Formula, Symmetry, System, Functional, Remark, Result
rhombohedral K4NiP2, No. 166, -, DFT-PBEsol, not the ground state, maximum atom-resolved spin moment 0.843 μB
orthorhombic perovskite ScVO3, -, under uniaxial strain of +0.5% in the [010] direction, Hartree-Fock, -, maximum atom-resolved spin moment 1.712 μB
cubic Mn3B7O13Br, No. 219, 120° magnetically ordered state, PBEsol+U, -, maximum atom-resolved spin moment 4.163 μB; ΔE vs. the calculation with initially parallel spins -0.649 meV per Mn atom
trigonal VSn2PtSe8, No. 156, under uniaxial strain of -0.8% in the [0001] direction, hybrid DFT (HSE06), -, maximum atom-resolved spin moment 1.565 μB